Task: estimate the HISS result for Ca₄Nb₄Sn₃Ge [No. 38] (remark: doubtful: it includes the strain energy of another functional's geometry).
Answer: energy of mixing from CaNbGe and CaNbSn in the I4/mmm structure 9.617 meV/atom